DFT results

Si3CGe2 (Imm2) | GGA-PBE | electronic density of states near the Fermi level (within about 0.2 eV): 0.083 states/eV per atom
rocksalt yttrium(III) phosphide | GGA-PBE | electronic density of states near the Fermi level (within about 0.2 eV): 0.106 states/eV per atom | VRH shear modulus G: 59.18 GPa | polycrystalline Young's modulus (Hill): 144.3 GPa | C$_{11}$: 200.1 GPa | C$_{12}$: 28.54 GPa | C$_{44}$: 45.98 GPa
InGaPBi (R3m) | GGA-PBEsol | electronic density of states near the Fermi level (within about 0.2 eV): 0.050 states/eV per atom
L12 LaPd$_{3}$ (Pm$\bar{3}$m, #221) | GGA-PBE (remark: doubtful) | electronic density of states near the Fermi level (within about 0.2 eV): 0.252 states/eV per atom